Calculated properties

TiNbSi2 (space group Cmmm), +2.4% biaxial strain in the (001) plane
functional: LAK
D(E) averaged from about 0.2 eV below to about 0.2 eV above E<sub>F</sub>: 0.452 states/eV per atom
E(ε) − E(0): 10.87 meV atom⁻¹
mean in-plane normal stress in the tension-positive convention: 4.618 GPa

Al<sub>2</sub>ZnSrAs (space group P3m1)
functional: LAK
D(E) averaged from about 0.2 eV below to about 0.2 eV above E<sub>F</sub>: 0.243 states/eV per atom

Cd2Pb (space group P63/mmc), at 6 GPa
functional: PBEsol
D(E) averaged from about 0.2 eV below to about 0.2 eV above E<sub>F</sub>: 0.400 states/eV per atom

PtTaTe<sub>4</sub> (space group C2/m)
functional: rev-vdW-DF2
D(E) averaged from about 0.2 eV below to about 0.2 eV above E<sub>F</sub>: 0.612 states/eV per atom

GaPd<sub>2</sub> (space group P-62m)
functional: r2SCAN
D(E) averaged from about 0.2 eV below to about 0.2 eV above E<sub>F</sub>: 0.438 states/eV per atom

ZnHg<sub>2</sub>Pd (space group Pmm2), (001) in-plane biaxial strain of +3%
functional: PBEsol
D(E) averaged from about 0.2 eV below to about 0.2 eV above E<sub>F</sub>: 0.327 states/eV per atom
mean in-plane normal stress in the tension-positive convention: 1.828 GPa

ZrW2HfSi4 (space group Pmm2), at 4 GPa
functional: WC
D(E) averaged from about 0.2 eV below to about 0.2 eV above E<sub>F</sub>: 0.343 states/eV per atom

VLiNBr (space group P-6m2), 2 GPa
functional: r2SCAN
D(E) averaged from about 0.2 eV below to about 0.2 eV above E<sub>F</sub>: 0.217 states/eV per atom
spin polarisation in the vicinity of the Fermi level: 88.29 %
largest local magnetic moment (spin contribution): 1.049 μB

AlNb<sub>2</sub>C MAX phase, -3% (11-20) biaxial strain, out-of-plane dimension fixed
functional: PBE
D(E) averaged from about 0.2 eV below to about 0.2 eV above E<sub>F</sub>: 0.369 states/eV per atom
E(ε) − E(0): 36.76 meV atom⁻¹
mean in-plane normal stress in the tension-positive convention: -14.36 GPa

ScCo4Si (space group P-6m2), +1.2% biaxial strain in the (0001) plane
functional: PBEsol
D(E) averaged from about 0.2 eV below to about 0.2 eV above E<sub>F</sub>: 1.180 states/eV per atom
spin polarisation in the vicinity of the Fermi level: -61.65 %
largest local magnetic moment (spin contribution): 1.434 μB

Ru<sub>2</sub>P<sub>3</sub> (space group P6<sub>3</sub>/mmc)
functional: LAK
D(E) averaged from about 0.2 eV below to about 0.2 eV above E<sub>F</sub>: 0.579 states/eV per atom

SnZrTe<sub>4</sub> (space group P2/m), uniaxially strained by +2% along [001]
functional: PBE+D3(BJ)
D(E) averaged from about 0.2 eV below to about 0.2 eV above E<sub>F</sub>: 0.469 states/eV per atom
E(ε) − E(0): 1.673 meV atom⁻¹
uniaxial stress (+ tensile, − compressive): 0.937 GPa

NbMoHfN<sub>3</sub> (space group Imm2)
functional: PBE
remark: doubtful: the average over energy may be far from the value at the Fermi level itself, and can even change the other way
D(E) averaged from about 0.2 eV below to about 0.2 eV above E<sub>F</sub>: 0.326 states/eV per atom

In<sub>2</sub>PBi (space group R3m)
functional: revTPSS
D(E) averaged from about 0.2 eV below to about 0.2 eV above E<sub>F</sub>: 0.151 states/eV per atom
average electron speed at the Fermi level: 3.880 10⁵ m/s

Sn<sub>2</sub>Cu<sub>2</sub>AuNi<sub>3</sub> (space group Pm), (001) in-plane biaxial strain of -1.2%
functional: revPBE
D(E) averaged from about 0.2 eV below to about 0.2 eV above E<sub>F</sub>: 0.534 states/eV per atom
E(ε) − E(0): 1.887 meV atom⁻¹
mean in-plane normal stress in the tension-positive convention: -0.447 GPa

Pb<sub>3</sub>Ge<sub>7</sub> (space group Cm)
functional: PBE
D(E) averaged from about 0.2 eV below to about 0.2 eV above E<sub>F</sub>: 0.121 states/eV per atom